DFT results

| Compound | Space group | Case | Method | Remark | Result | measured |
|---|---|---|---|---|---|---|
| LiAgMgTe$_2$ | C2/m, no. 12 | - | DFT-PBEsol | - | ρ$_{calc}$ 4.721 g/cm³; mean distance to the closest neighbouring atom 2.865 Å; lattice parameter along the a axis 8.302 Å; b-axis lattice constant 7.854 Å; lattice parameter c 5.828 Å; β angle of the conventional unit cell 133.1 ° | - |
| LuMnHg$_2$ | P4/mmm, no. 123 | +1% isotropic strain within the (100) plane | DFT-PBEsol | - | calculated energy gap 0.00 eV | - |
| hcp Ni | - | +1.5% isotropic strain within the (0001) plane | PET-OMat-S (machine-learned potential) | - | strain energy E$_s$ 5.683 meV per atom; average in-plane stress (tensile positive) 5.351 GPa | - |
| half-Heusler TaRuSb | - | - | PET-OMat-S+D3(BJ) (machine-learned potential) | - | longitudinal wave velocity of the polycrystalline aggregate 4.993 km s⁻¹; isotropic aggregate V$_S$ 2.251 km s⁻¹; Debye temperature derived from elastic moduli 282.2 K | - |
| HfSiCN | R3m, no. 160 | - | PET-OMat-S (machine-learned potential) | - | mean atomic volume 10.3 A^3/atom | - |
| CdSn$_5$O$_6$ | Pmm2, no. 25 | -3% isotropic strain within the (001) plane | DFT (LDA) | - | calculated energy gap 0.00 eV | - |
| ordered Sn$_{0.3}$Ge$_{0.4}$Si$_{0.3}$ | Cm, no. 8 | - | DFT-r2SCAN | - | enthalpy of formation 0.09 eV/atom | - |
| hexagonal close-packed Ru | - | - | GFN1-xTB (tight binding) | without LO-TO splitting | highest Γ-point phonon frequency 199 cm⁻¹ | - |
| ZrNbCN | P4/mmm | -1% uniaxial strain along [001] | DFT-PBEsol | - | mean atomic volume 11.4 A^3/atom | - |
| Ga$_2$AlAs$_3$ | I$\bar{4}$m2, no. 119 | - | PW91 | - | mean atomic volume 23.7 A^3/atom | - |
| tetragonal CaCl$_2$ | - | under 3 GPa | B3LYP | - | calculated energy gap 7.23 eV | CaCl2 (Pnnm) at ambient pressure: band gap = 10.5 eV (single crystal, XPS and quantum yield) |
| ordered Hf$_{0.25}$Zr$_{0.75}$Si | Pmma, no. 51 | - | DFT (LDA) | - | electronic density of states near the Fermi level (within about 0.4 eV) 0.498 states/eV per atom | - |
| Ti$_2$CSi | Pmmn, no. 59 | - | DFT-PBE | - | mean atomic volume 13.3 A^3/atom | - |
| PtNiGeSi | Pm, no. 6 | under 5 GPa | PET-OMat-S (machine-learned potential) | - | mean atomic volume 14.1 A^3/atom | - |
| Pt3PdGe4 | Pm | +2% uniaxial strain along [010] | DFT-r2SCAN | - | mean atomic volume 16.5 A^3/atom | - |
| WTi$_3$S$_3$Se$_5$ | Pm, no. 6 | - | DFT-PBEsol | - | electronic density of states near the Fermi level (within about 0.4 eV) 0.496 states/eV per atom | - |
| ordered InSb$_{0.5}$P$_{0.5}$ | P$\bar{4}$m2, no. 115 | - | PET-OMAD-S (machine-learned potential) | - | Hill-averaged shear modulus G$_H$ 23.45 GPa; isotropic Young's modulus in the Voigt–Reuss–Hill (VRH) scheme 61.02 GPa; C11 90.67 GPa; C12 23.00 GPa; C13 40.13 GPa; C33 72.30 GPa | - |
| Hf$_3$NbO$_8$ | I$\bar{4}$2m, no. 121 | - | DFT-PBE | - | enthalpy of formation -3.20 eV/atom | - |
| GaTaAs2Br2 | Pm | - | DFT (LDA) | doubtful: it includes the strain energy of another functional's geometry | enthalpy of formation -0.56 eV/atom | - |
| HfNb$_3$Ge$_4$ | Pmmn, no. 59 | - | DFT-PBEsol | - | ρ$_{calc}$ 9.192 g/cm³; mean distance to the closest neighbouring atom 2.645 Å; lattice parameter along the a axis 3.627 Å; b-axis lattice constant 7.746 Å; lattice parameter c 9.615 Å; average Ge-site bond length (12 nearest neighbors) 2.917 Å | - |
| Lu2CoAl8 | P4/mmm | - | DFT-PBEsol | - | enthalpy of formation -0.45 eV/atom | - |
| TiSiC$_2$ | P3m1, no. 156 | -0.8% isotropic strain within the (11$\bar{2}$0) plane | DFT-PBEsol | - | mean atomic volume 11.4 A^3/atom | - |
| Li2MnCoAs2 | P-4m2 | +1.6% uniaxial strain along [100] | DFT-PBE | doubtful | net spin moment 0.24 μB/atom | - |
| HfSiO$_4$ | F$\bar{4}$3m, no. 216 | -3.6% [111] uniaxial strain, lateral dimensions fixed | r2SCAN+SOC | - | strain energy E$_s$ 14.27 meV per atom; axial stress under uniaxial loading (tensile positive) -5.494 GPa | - |